Calculated properties

Mg-doped tetragonal (P42/nmc) Hf0.25Zr0.75O2 with Mg on 3.12% of cation sites and compensating vacancies on 1.56% of O sites, stress-free, Zr24Hf7MgO63 SQS supercell, one configuration
functional: PBEsol
remark: not checked against measurements
shortest cell edge in the pseudocubic setting: 5.063 Å
intermediate-length cell edge in the pseudocubic setting: 5.063 Å
maximum pseudocubic lattice parameter: 5.161 Å

antipolar Pbca phase of HfO2 with 12.5% cation-site Gd and 6.25% anion-site F substitution, stress-free, Hf28Gd4O60F4 SQS supercell, one configuration
functional: r2SCAN+rVV10
remark: not checked against measurements
shortest cell edge in the pseudocubic setting: 5.057 Å
intermediate-length cell edge in the pseudocubic setting: 5.116 Å
maximum pseudocubic lattice parameter: 5.258 Å

Lu-substituted polar orthorhombic HfO2 with Lu on 6.25% of cation sites and 1.56% of the O sites vacant to compensate it, Hf30Lu2O63 SQS supercell, one configuration, matched to the polar phase's (111) plane at +2% biaxial strain, own lowest-energy orientation
functional: PBEsol
remark: not checked against measurements
shortest cell edge in the pseudocubic setting: 5.070 Å
intermediate-length cell edge in the pseudocubic setting: 5.101 Å
maximum pseudocubic lattice parameter: 5.278 Å

Pca2₁ Hf0.5Zr0.5O2:N (3.12% anion-site substitution, 1.56% of O sites vacant for charge compensation), Hf16Zr16O61N2 SQS supercell, one configuration, matched to the polar phase's (001) plane at 0% biaxial strain, own lowest-energy orientation
functional: PBEsol
remark: not checked against measurements
shortest cell edge in the pseudocubic setting: 5.036 Å
intermediate-length cell edge in the pseudocubic setting: 5.074 Å
maximum pseudocubic lattice parameter: 5.239 Å

monoclinic (P21/c) Hf0.5Zr0.5O2 with N on 3.12% of the anion sites and F on 3.12% of the anion sites, stress-free, one quasi-random Hf16Zr16O60N2F2 cell
functional: PBEsol
remark: not checked against measurements
shortest cell edge in the pseudocubic setting: 5.130 Å
intermediate-length cell edge in the pseudocubic setting: 5.187 Å
maximum pseudocubic lattice parameter: 5.298 Å

strontium and tantalum co-doped tetragonal-phase HfO2 (P42/nmc), at 6.25% and 12.5% of cation sites, respectively, stress-free, Hf26Ta4Sr2O64 SQS supercell, one configuration
functional: HSE06
remark: not checked against measurements; the tetragonal cell is distorted, and is tetragonal only on average
shortest cell edge in the pseudocubic setting: 5.095 Å
intermediate-length cell edge in the pseudocubic setting: 5.121 Å
maximum pseudocubic lattice parameter: 5.160 Å

barium and niobium co-doped Hf0.5Zr0.5O2, antipolar orthorhombic phase (Pbca), at 6.25% and 12.5% of cation sites, respectively, stress-free, Hf13Zr13Nb4Ba2O64 SQS supercell, one configuration
functional: PBEsol
remark: not checked against measurements
shortest cell edge in the pseudocubic setting: 5.037 Å
intermediate-length cell edge in the pseudocubic setting: 5.092 Å
maximum pseudocubic lattice parameter: 5.265 Å

Sr-substituted Pbca Hf0.25Zr0.75O2 (antipolar orthorhombic), Sr/(all cations) = 6.25%, compensating O vacancy site fraction = 3.12%, stress-free, Zr23Hf7Sr2O62 SQS supercell, one configuration
functional: PBEsol
remark: not checked against measurements
shortest cell edge in the pseudocubic setting: 5.018 Å
intermediate-length cell edge in the pseudocubic setting: 5.117 Å
maximum pseudocubic lattice parameter: 5.268 Å

La-substituted polar orthorhombic ZrO2 with La on 6.25% of cation sites and 1.56% of the O sites vacant to compensate it, Zr30La2O63 SQS supercell, one configuration, matched to the polar phase's (001) plane at +3% biaxial strain, own lowest-energy orientation
functional: r2SCAN+rVV10
remark: not checked against measurements
shortest cell edge in the pseudocubic setting: 5.002 Å
intermediate-length cell edge in the pseudocubic setting: 5.239 Å
maximum pseudocubic lattice parameter: 5.459 Å